Computed values

With r2SCAN+rVV10 with HSE06 band edges, we obtain for a Ho dopant on a Sr site (HoSr) in Sr2MgSb2 [#36] (at (0, 0.03, 0), Wyckoff 4a) (remark: 4f levels left out) a (+/0) thermodynamic transition level above the valence band edge of 1.34 eV and a (+/0) thermodynamic transition level below the conduction band edge of 0.02 eV.
With r2SCAN with HSE06 band edges, we obtain for a Zr dopant on a La site (ZrLa) in Li5La5Si4N12 [#117] (2d site at (0, 0.5, 0.5)) (remark: further charges may be stable) an unpaired-electron count n_unp at a net charge of +1 of 0.00 and an unpaired-electron count n_unp at a net charge of 0 of 1.
Calculations on ordered In0.125Ga0.875As [#216] with r2SCAN with HSE06 band edges yield a p-type doping limit above the VBM of -0.75 eV and an EC − EF at the n-type dopability limit of -0.53 eV.
With r2SCAN, we obtain for the (101) surface of Fe4Ga [#87] (outermost layer Fe, subsurface Ga and, on the other side, outermost layer Fe, subsurface Fe, Fe and Ga) an average surface energy of 2.24 J/m2 and a mean surface stress (fxx + fyy)/2 (tension positive) of 1.4 N/m.
Calculations on a Se dopant on a P site (SeP) in CdP2 [#98] (optimal growth conditions for forming the defect) with r2SCAN with HSE06 band edges yield a defect formation energy at the valence band maximum (q = +1) of 0.57 eV, a defect formation energy at the valence band maximum (q = 0) of 1.91 eV and a defect formation energy at the valence band maximum (q = -1) of 3.70 eV.
Calculations on a vacancy on the Mg sublattice (VMg) in ordered Mg0.25Cd0.75Te [#215] (optimal growth conditions for forming the defect) with r2SCAN+rVV10 with HSE06 band edges (remark: further charges may be stable) yield a defect formation energy at the valence band maximum (q = +4) of 2.22 eV, a defect formation energy at the valence band maximum (q = +3) of 1.68 eV, a defect formation energy at the valence band maximum (q = +2) of 1.59 eV, a defect formation energy at the valence band maximum (q = 0) of 2.13 eV, a defect formation energy at the valence band maximum (q = -1) of 2.37 eV and a defect formation energy at the valence band maximum (q = -2) of 3.25 eV.
Calculations on the (110) surface of Tl2AlF5 [#63] (outermost layer half a layer of Tl, subsurface 2 F) with r2SCAN yield a surface formation energy of 0.10 J/m2.
Calculations on O vacancy in Ca5Ga6O14 [Cmc21] (site 8b at 0.16 0.15 0.91) with r2SCAN with HSE06 band edges (remark: further charges may be stable) yield a (2+/0) thermodynamic transition level above the valence band edge of 2.67 eV and a (2+/0) thermodynamic transition level below the conduction band edge of 2.24 eV.